Simulation summary

Crystal & Space group & System & Method & Remark & Result \\
\hline
Tl$_{2}$ICl & Pm & - & rVV10 & - & highest Γ-point phonon frequency of the simulation cell 117.8 cm⁻¹; alloy formation enthalpy from the Cmcm parent compounds TlI and TlCl 42.97 meV/atom \\
MgZr3Zn2NiAl2 & Amm2 & - & hybrid DFT (HSE06) & - & formation energy from the elements -0.46 eV/atom \\
Si$_{5}$GeSn$_{4}$ & R3m & pressurized to 2 GPa & MACE-MPA-0 (machine-learned potential) & - & lowest ω$_{opt}$(Γ) (< 0 if imaginary) 36.60 cm⁻¹ \\
HgMn$_{3}$SeTe$_{3}$ & P3m1 & - & PBEsol+SOC & not the ground state & density of states N(E) averaged over approximately E$_{F}$ ± 0.2 eV 0.285 states/eV per atom; largest atomic spin magnetic moment 4.394 μ_B; largest orbital moment magnitude on any atom 0.025 μ_B \\